formula  space group  case  theory  remark  result
V2MoNi  P4/mmm  at 3 GPa  PBEsol  doubtful  average Fermi velocity 2.471 10⁵ m/s
ordered ZrTe0.5Se0.5  P-1  -  r²SCAN  -  theoretical density 7.214 g cm⁻³; mean nearest-neighbour distance 2.788 angstrom; unit-cell parameter a 3.684 angstrom; b lattice parameter 6.489 angstrom; unit-cell edge length c 8.357 angstrom
MgO4Ru  I4_1/a  -  HSE06  -  largest atomic spin magnetic moment 1.180 Bohr magnetons
Mg7CuO8  P4/mmm  -  PBEsol  -  electronic density of states near the Fermi level (within about 0.4 eV) 0.123 states/eV per atom; spin polarization near E_F -18.22 %; Voigt–Reuss–Hill shear modulus 112.7 GPa; Hill-averaged Young's modulus 274.7 GPa; C11 285.7 GPa; C12 95.15 GPa
C16H14IN3S2  P1  -  rVV10  doubtful: the cell isn't fully relaxed  conduction-band effective mass 4.08 m_0
Co3Ni3W2  R32  biaxially strained by +2.25% in the (0001) plane  r²SCAN  -  ε_zz (z normal to the (0001) plane) -2.138 %
Ga3Ge2O14Sr3Ta  P321  biaxially strained by +3% in the (0001) plane  r²SCAN  -  ΔE vs. the undeformed cell 11.77 meV/atom; mean biaxial stress (tension positive) 4.442 GPa
InSSbSe2  P3m1  -  rev-vdW-DF2  -  softest optical mode frequency at q = 0 (negative if unstable) 39.37 cm⁻¹; strong-absorption edge at α = 10 × 10⁴ cm⁻¹ 1.501 eV; reflectance R at λ = 589 nm 43.91 %; RI at 589 nm 3.938; imaginary refractive index (589 nm) 1.924; RI at 193 nm 1.194